First-principles data

According to WC, Se in C2/m (remark: doubtful) has a density of states within about 0.2 eV of the Fermi level of 0.176 states/eV per atom.
According to DFT (r2SCAN), Nb3RuN4 in P3m1 (+0.75% biaxial strain in the (0001) plane) has a density of states within about 0.2 eV of the Fermi level of 0.407 states/eV per atom.
At the DFT-PBEsol level, Li3VTe4 in Pm-3m shows a density of states within about 0.2 eV of the Fermi level of 0.931 states/eV per atom, a spin polarisation near the Fermi level of 77.67 % and a largest spin moment on one atom of 3.344 μB.
According to DFT-PBE, Be3MnCoZn3 in P-4m2 (+4.5% shear strain between [110] and [001]) has a density of states within about 0.2 eV of the Fermi level of 0.502 states/eV per atom, a spin polarisation near the Fermi level of 8.87 % and a largest spin moment on one atom of 2.011 μB.
According to DFT-PBEsol, Pd2Ni2SiGe3 in Pm (+1.5% strain applied along the [100] axis) has a density of states within about 0.2 eV of the Fermi level of 0.350 states/eV per atom, an energy relative to the unstrained cell of 1.634 meV/atom and a uniaxial stress, positive in tension of 2.112 GPa.
According to DFT (r2SCAN), ReSSe in P63mc (P = 3 GPa) (remark: doubtful: the k-mesh, or the interpolation on it, may be too coarse) has a density of states within about 0.2 eV of the Fermi level of 0.673 states/eV per atom.
At the DFT-PBE level, cubic CaVO3 shows a density of states within about 0.2 eV of the Fermi level of 0.323 states/eV per atom and a spin polarisation near the Fermi level of 13.88 %.
According to DFT-PBE, Hf2WPtSi4 in Pm (keeping the Ti2WPtSi4 lattice) has a density of states within about 0.2 eV of the Fermi level of 0.364 states/eV per atom.
At the DFT-PBE level, CuCd4As3 in P-6m2 (P = 1 GPa) shows a density of states within about 0.2 eV of the Fermi level of 0.329 states/eV per atom.
At the DFT (LDA) level, an ultrathin sheet of NbMoS4 shows a density of states within about 0.2 eV of the Fermi level of 0.516 states/eV per atom.
At the DFT-PBEsol level, PdNiGe2 in Pmn21 ((001) plane strained biaxially by +1.5%) shows a density of states within about 0.2 eV of the Fermi level of 0.272 states/eV per atom, an energy relative to the unstrained cell of 4.225 meV/atom and a mean in-plane stress, positive in tension of 3.011 GPa.
According to DFT-PBEsol, rock-salt YSb in Fm-3m has a density of states within about 0.2 eV of the Fermi level of 0.147 states/eV per atom.